DFT results

We ran DD-r²SCAN on O on N's site next to a vacancy of Ga in wurtzite GaN [P63mc] (net spin 2 μB at charge 0 and 1 μB at charge -1) (remark: the spin is unsure; such values missed their lab check) and found that its emission width at 0 K (electron capture at charge 0) is 0.40 eV.